Calculated properties

crystal  space group  case  theory  remark  distance from Li to its nearest atom (in the bulk, charge +1) [Å]  Löwdin charge of Li (in the bulk, charge +1) [e]
SiC  F-43m  lithium interstitial at the C-core Lomer edge dislocation, Burgers vector 1/2⟨110⟩, line along ⟨110⟩, glide plane (001), core structure: 5/7 ring, one defect per 12.3 Å of line  r2SCAN  the crystal between the cell's cores is strongly sheared  1.89  0.78